Simulation summary

Ag2Zn2TeO6 [C2/m], (010) surface, 9.2 Å film / mBEEF / ionization potential: 5.4 eV
orthorhombic GaB3P4 [Amm2] / r2SCAN-L / theoretical band gap: 0.3 eV